monoclinic ZrO2, space group P21/c, with Ti substituted on 12.5% of the cation sublattice (unstressed, disorder represented by a single Zr28Ti4O64 quasirandom cell) was studied in HSE06 on r2SCAN+rVV10 geometries (remark: not checked against measurements), where its calculated E_gap (counting any defect levels) equals 4.61 eV.

Within RPBE//rev-vdW-DF2, the CN adlayer on the Ni/Si-terminated NiSi(010) surface (b < a < c) (slab cell with a surface area of 1.16 nm²) (remark: not checked against measurements) is found to have an average formation energy ΔE_form per adsorbed species at 0.9 adsorbates/nm², with gaseous CH4, NH3 and H2 as references of 2.62 eV, an average formation energy ΔE_form per adsorbed species at 5.2 adsorbates/nm², with gaseous CH4, NH3 and H2 as references of 2.74 eV, an average formation energy ΔE_form per adsorbed species at 6.9 adsorbates/nm², with gaseous CH4, NH3 and H2 as references of 2.95 eV and an average formation energy ΔE_form per adsorbed species at 7.8 adsorbates/nm², with gaseous CH4, NH3 and H2 as references of 3.08 eV.

the vapor-phase conversion of RhCl(PF3) into Rh(NH2)2Cl(PF3) via N2H4 oxidative addition was studied in ωB97X-D3(BJ), where its Rh Hirshfeld charge (first reactant) equals 0.35 e, its nitrogen-nitrogen internuclear separation in the reacting bond of the second reactant equals 1.42 angstrom, its order of the reacting nitrogen-nitrogen bond in the second reactant from Mayer analysis equals 1.08 and its Hirshfeld partial charge on N at the reaction site of the second reactant equals -0.23 e.

Within RPBE//r2SCAN+rVV10, the etch step (*Si)2CCl2 + HCl(g) → (*Si)CHCl2 + *SiCl (HCl breaking the C-Si back bond; once the site has reacted with 1 Cl2; C in place of the reacting Si atom) on (2×1)-reconstructed Si(100) surface with each dimer atom capped by a single Cl (A_cell = 1.18 nm²) (remark: not checked against measurements; includes the strain of a crowded layer) is found to have an E_ads of the reactant (negative if bound) of 0.07 eV and an energy change on forming the product from the separated reactants of 0.32 eV.

The reaction Si-O + HCl → Si-Cl + H-O of one molecule with one Si-O bond in OSG network (SiCOH) of composition Si32C16O48H32 whose bridging units are 25% CH2 (a single 1.63 Å bond, picked for its low TS energy, between the attacked Si (bound to 3 O, 1 C) and the leaving O (bound to 2 Si, bond angle 130°)) was studied in r2SCAN+rVV10 (remark: this method missed its lab check on reaction energies; the glass is a bond-switching model; the attacked bond doesn't fully break), where its product-state energy with the free molecule plus empty glass as the zero of energy (negative = more stable) equals 0.53 eV.

An O atom (bonded to 4 In at 2.10 to 2.27 Å) in amorphous In-Ga-Zn oxide (In:Ga:Zn = 10:1:1) (defect-free, quenched sample 2) was studied in LAK on r2SCAN geometries (remark: such values missed their lab check; a learned potential made the glass), where its C_Q(¹⁷O) equals -2.28 MHz.

The reaction Mo(C6H6)2 → Mo(C6H6)* + C6H6* at a full inhibitor layer of acetic acid (bound by AcOH → C2H3O2* + ½ H2; 7.4 per nm²) on bare W(110) (1.48 nm² cell) was studied in optB88-vdW//r2SCAN+rVV10 (remark: not checked against measurements; a surface atom is drawn up, over an unknown barrier; from a constrained structure, not a true saddle; includes a rearrangement of the surface; its electronic state is in doubt; the inhibitors move aside, over an unknown barrier), where its activation energy Ea referenced to the adsorbed state equals 9.18 eV.

The reaction O-[C6H12BO2]* + MoCl5 → O-MoCl4* + [C6H12BO2]Cl at a full inhibitor layer of pinacolborane (bound by HBpin + H* → BC6H12O2* + H2; 2.8 per nm²) on amorphous SiO2 with 4.1 OH per nm² (1.45 nm² cell, gas at 10 Pa) was studied in transition-state theory on r2SCAN+rVV10 (remark: not checked against measurements; one patch of a glass that a learned potential made; the reference layer relaxed to a lower form; the slab has a lower form; with estimated vibrations), where its base-10 logarithm of the per-site net rate in s⁻¹ at 250 °C, assuming no competing reactions equals -15.4, its base-10 logarithm of the per-site net rate in s⁻¹ at 400 °C, assuming no competing reactions equals -12.1 and its base-10 logarithm of the per-site net rate in s⁻¹ at 550 °C, assuming no competing reactions equals -10.0.

Within HSE06, In3Ni2 [P-3m1, no. 164] (remark: not checked against measurements) is found to have an areal ballistic conductance for transport normal to the (0001) plane of 0.471 ×10¹⁵ S/m², an areal ballistic conductance for transport normal to the (10-10) plane of 0.588 ×10¹⁵ S/m², an areal ballistic conductance for transport normal to the (11-20) plane of 0.572 ×10¹⁵ S/m², an areal ballistic conductance for transport normal to the (10-11) plane of 0.563 ×10¹⁵ S/m² and a ⟨G/A⟩ in the ballistic limit, averaged over all plane normals of 0.552 ×10¹⁵ S/m².

The reaction [C2H3O2]* + HfCl4 → Cl* + [C2H3O2]HfCl3* at a full inhibitor layer of acetic acid (bound by AcOH → C2H3O2* + ½ H2; 7.6 per nm²) on bare Ru(0001) (1.57 nm² cell, gas at 10 Pa) was studied in transition-state theory on r2SCAN+rVV10 (remark: not checked against measurements; a chelated product may be lower; a product has no bond to the surface, and might desorb; with estimated vibrations), where its log10 of the backward rate constant (s⁻¹) at 250 °C equals -3.6.

Within r2SCAN ΔSCF, the (N_O–F_O) defect complex in ZnGaInO4 [P2/m, no. 10] (Ga and Zn ordered in rows, charge 0, on the O site with 2 Ga at 1.88 to 2.15 Å and 2 Zn at 1.97 Å and the O site with 2 Ga at 1.89 to 1.90 Å and 2 Zn at 1.99 to 2.34 Å, atom: N with 2 Ga at 1.86 to 1.90 Å and 2 Zn at 1.96 to 2.02 Å, part of the defect) (remark: such values missed their lab check) is found to have a N 1s core-level binding energy shift relative to substitutional N on the O site in charge state -1 of 0.73 eV, an initial-state contribution to the N 1s core-level shift relative to substitutional N on the O site in charge state -1 of 0.73 eV and a final-state relaxation contribution to the N 1s BE shift (reference: N on the O sublattice at charge -1) of 0.00 eV.

Within LAK ΔSCF on r2SCAN geometries, an In atom (neighbours O at 2.08, 2.14, 2.20, 2.30 and 2.57 Å; H at 1.77 Å; nearest metal Ga at 3.05 Å; 1.77 Å from the defect) at an O vacancy holding one H (charge -1; as H on metal; the missing O was bonded to 4 In; nearest metals In at 2.0 Å, In at 2.1 Å, In at 2.2 Å, In at 2.8 Å and Ga at 3.3 Å) in amorphous In-Ga oxide (In:Ga = 1:2) (remark: not checked against measurements; a learned potential made the glass; metals trap two of the electrons, and in HSE06 such forms are almost never as stable as charge +1; without the cell's charged background, about 0.2 eV higher per unit of positive charge) is found to have an In 3d core-level shift (CLS) from the mean In binding energy in the pristine film of -0.35 eV.

a wurtzite-type AlN(0001) layer contacted on both sides by grounded RuAl(110) electrodes (8-cation-plane slab, RuAl in the CsCl structure epitaxially strained to the slab, atomically abrupt contacts, no domain walls) was studied in RPBE on r2SCAN+rVV10 geometries (remark: not checked against measurements; the electrode is strained by up to 6.2%; an electrode reconstructed), where its out-of-plane electric field E_film (negative if opposed to the polarization P) equals 1.8 MV/cm.

the gas-phase dissociative electron attachment e⁻ + SiEt2 → SiEt⁻ + C2H5 was studied in B2GP-PLYP-D3(BJ)//ωB97X-D3(BJ) (remark: not checked against measurements), where its thermodynamic threshold (T = 0 K) equals 2.08 eV.

Within PBEsol, interstitial C at the asymmetric 52.2° grain boundary (3 -4 0)/(2 -11 10) (Σ75) in bcc Mo (site ranked 42 of 140 from the most stable by a learned potential, 0.67 solute atoms per nm²) (remark: not checked against measurements) is found to have a solute segregation energy with respect to the most stable solute site in bulk Mo (negative for attraction) of -1.45 eV.

Within transition-state theory on optB88-vdW//r2SCAN+rVV10, the reaction Ru(chd)(CO)2* + H2 → Ru(chd)(CO)(H2)* + CO (with the co-reactant's H-H bond parted) on amorphous Si3N4 with 4.3 NH2 and 4.3 NH per nm², carrying the product of Ru(chd)(CO)3 → Ru(chd)(CO)2* + CO (in-plane cell area 1.16 nm², pressure of the gas 10 Pa) (remark: not checked against measurements; a lower path may exist; its edge-sharing tetrahedra may be unusually reactive; one patch of a glass that a learned potential made; the slab has a lower form; with estimated vibrations) is found to have a base-10 logarithm of the per-site net rate in s⁻¹ at 150 °C, assuming no competing reactions of -14.9, a base-10 logarithm of the per-site net rate in s⁻¹ at 250 °C, assuming no competing reactions of -11.3, a base-10 logarithm of the per-site net rate in s⁻¹ at 350 °C, assuming no competing reactions of -8.9 and a base-10 logarithm of the per-site net rate in s⁻¹ at 450 °C, assuming no competing reactions of -7.1.